{"compound": "Ge1 Rh48 W23", "space_group": "Pm", "method": "DFT (r2SCAN)", "calculated band gap [eV]": 0.00}
{"compound": "HoBiTe3", "space_group": "R3m", "system": "(01-18) surface", "method": "r2SCAN+rVV10", "surface energy [J/m²]": 0.49}
{"compound": "Sr2Au3Ge5", "space_group": "Ibam", "system": "(130) surface", "method": "DFT (r2SCAN)", "work function [eV]": 3.76}
{"compound": "Ag1 Br3 Cd1", "space_group": "P2₁", "method": "r2SCAN+D4", "energy of formation [eV per atom]": -0.73}
{"compound": "(001) O7 Si2 Sr3 surface", "space_group": "I4/mmm", "method": "DFT (r2SCAN)", "surface energy [J/m²]": 0.58}
{"compound": "Mg16 S7 Se8 Te1", "space_group": "I4̄2m", "method": "r2SCAN with spin-orbit coupling", "spin splitting at the valence edge in r2SCAN [meV]": 0.000, "linear coefficient of the valence edge's spin splitting in r2SCAN [eV Å]": 0.02, "share of Rashba's pattern in the valence edge's spins in r2SCAN [%]": 0.00, "spin splitting at the conduction edge in r2SCAN [meV]": 0.000, "linear coefficient of the conduction edge's spin splitting in r2SCAN [eV Å]": 0.00}
{"compound": "N40 O1 Ti32", "space_group": "I4/m", "system": "spin-restricted", "method": "DFT (r2SCAN)", "energy of formation [eV per atom]": -1.71}
{"compound": "CaAg2Bi2", "space_group": "P4/nmm", "system": "(112) surface", "method": "DFT (r2SCAN)", "work function [eV]": 4.14}
{"compound": "(312) Ge1 Hg1 K2 Te4 surface", "space_group": "I4̄2m", "method": "DFT (r2SCAN)", "surface energy [J/m²]": 0.27}
{"compound": "TcCo2Al4", "space_group": "R-3m", "system": "(0001) surface", "method": "DFT (r2SCAN)", "remark": "on (0001), next to Co", "barrier to splitting gaseous CH4 in r2SCAN [eV]": 0.818, "transition-state energy for splitting CH4 in r2SCAN [eV]": 0.82}
{"compound": "perovskite BaSnO₃", "method": "DFT (r2SCAN)", "remark": "without LO-TO splitting", "top optical phonon [cm⁻¹]": 615, "measured": "highest zone-centre phonon = 723 cm⁻¹ (cubic perovskite, single crystal, LO3 mode, flux-grown, far-IR spectroscopy)"}
{"compound": "C2 V5", "space_group": "C2/c", "method": "OFR2", "calculated band gap [eV]": 0.00}